DFT-PBEsol run on Ni3PtAl4 [Im-3m] finished: V/N = 12 A^3/atom
DFT (r2SCAN) run on Al₄P₃As [R3m, #160] finished: a-axis length = 3.905 angstrom, length of lattice vector c = 38.27 angstrom, density = 2.719 g/cm3, average nearest-neighbor distance ⟨dNN⟩ = 2.378 angstrom
DFT (r2SCAN) run on MgHgS2 [P-4m2] finished: V/N = 24 A^3/atom
PET-OMAD-S (machine-learned potential) run on HgAgS [Cmcm, #63] finished: formation enthalpy = 0.1 eV atom⁻¹
DFT (LDA) run on MoW₇ [P4̄m2, #115] (remark: doubtful: it includes the strain energy of another functional's geometry) finished: formation enthalpy = 0.1 eV atom⁻¹
DFT-PBEsol run on MgGeO₂ [R3̄m, #166] finished: hole effective mass (harmonic mean over directions) = 0.497 m_0, G_VRH = 63.19 GPa, VRH-averaged elastic modulus E = 164.3 GPa, elastic stiffness coefficient c11 = 213.2 GPa, elastic stiffness coefficient c12 = 78.25 GPa
SCAN run on AuAg₃ [Fm3̄m, #225] finished: V/N = 17 A^3/atom
DFT-PBEsol run on γ-TiAl [P4/mmm], at 20 GPa finished: computed band gap = 0.0 eV [experiment: TiAl (phase not stated) at ambient pressure: band gap 0 eV (metallic, no gap)]